Cs2CrH5 (space group P4/mmm) by HSE06 with independent particles -> Abbe number on HSE06's bands 20.5, electronic permittivity by independent particles on HSE06's bands 2.93, absorption coefficient at 193 nm on HSE06's bands 41.22 per μm
molybdenum trioxide (MoO3) (space group Pc) by HSE06 with independent particles -> Abbe number on HSE06's bands 15.8, electronic permittivity by independent particles on HSE06's bands 5.26, absorption coefficient at 193 nm on HSE06's bands 112.22 per μm [lab value: MoO3 (Pnma): electronic permittivity 5.7]